Simulation summary

With DFT-HSE06, we obtain for CaMoN$_2$ in P6$_3$/mmc a calculated band gap of 0.5 eV.